Computed values

r2SCAN+rVV10 predicts that rutile TiO2 with 2 V for Ti and 2 N for O in 8 formula units (lowest arrangement found, stress-free, space group P1) (remark: not checked against measurements) has an average bond length at the V sites of 1.828 Å, a min. V bond length of 1.650 Å, an effective CN of V atoms of 4.4, a Δr_max(V) from the ideal site of 0.26 Å, an average bond length at the Ti sites of 1.942 Å and a min. Ti bond length of 1.825 Å.